Simulation summary

compound	space group	case	functional	remark	maximum zone-center phonon frequency (no LO-TO splitting) [cm-1]
UIr2Ge2	#139	+1% (001) biaxial strain	PBEsol	not the ground state; without LO-TO splitting	300